With PBEsol (partly with r²SCAN force constants) + T-matrix and Boltzmann transport, we obtain for Cr on Si's site in 4H-SiC (P63mc) (4H polytype, hexagonal (h) Si site, neutral, 2 unpaired electrons, 1e20 defects/cm³, averaged over directions) (remark: the same calculation in r2SCAN missed its lab check; leaves out scattering by the defect's spin or reorientation; from a small supercell, whose images affect the defect strongly) a lattice thermal conductivity κL at 200 K of 422 W m⁻¹ K⁻¹, a lattice thermal conductivity κL at 400 K of 166 W m⁻¹ K⁻¹ and a lattice thermal conductivity κL at 600 K of 109 W m⁻¹ K⁻¹.